DFT results

crystal	symmetry	case	theory	remark	energy of formation [eV]
TiVSi4	C2/m	neutral Ti vacancy, 36-atom cell, from the pure elements	DFT-PBEsol	doubtful: it relaxed to a cell whose proportions differ from the given one's by over 8%	2.18
ordered Cd₀.₅Hg₀.₅C₂N₂S₂	P1, No. 1	neutral point defect Cᵢ, 28-atom cell, from the pure elements	AM05	doubtful: it includes the strain energy of another functional's geometry	2.60
Zr3V2Ge3	P63/mcm	neutral Zr interstitial, 32-atom cell, from the pure elements	PET-OMat-S (machine-learned potential)	-	3.41
Sr₃SSe₂	Immm, No. 71	neutral point defect V_{S}, 30-atom cell, from the pure elements	DFT-PBEsol	-	4.76
Cu3NbS3Se	R3m	neutral Nb vacancy, 32-atom cell, from the pure elements	DFT (LDA)	doubtful: it includes the strain energy of another functional's geometry	6.38
V3Mo2Pd	P4/mmm	neutral Pd vacancy, 24-atom cell, from the pure elements	DFT-r2SCAN	-	2.29
NiMnSe₂	P3̄m1, No. 164	neutral point defect Se_{Ni}, 36-atom cell, from the pure elements	DFT-PBEsol	-	2.62
ordered GaSe₀.₃₇₅S₀.₆₂₅	P1, No. 1	neutral point defect S_{Se} (site 1 of 3), 32-atom cell, from the pure elements	PBEsol+D3(BJ)	doubtful: it includes the strain energy of another functional's geometry	-0.44
ordered Mg₀.₅Zn₀.₅In₂O₄	R3m, No. 160	neutral point defect Oᵢ, 28-atom cell, from the pure elements	DFT-r2SCAN	-	1.65
Mo8P5	Pm	neutral P vacancy (site 3 of 5), 26-atom cell, Mo-rich	DFT-PBEsol	-	1.77
Al₂WNb₃C₂	P3m1, No. 156	neutral point defect V_{Al} (next to 6 Al and 6 Nb), 32-atom cell, from the pure elements	DFT-PBEsol	-	3.30
Ir₃Ru₃V₂	Pm, No. 6	neutral vanadium antisite on the Ru site (site 1 of 3), 32-atom cell, from the pure elements	r²SCAN+SOC	-	-0.60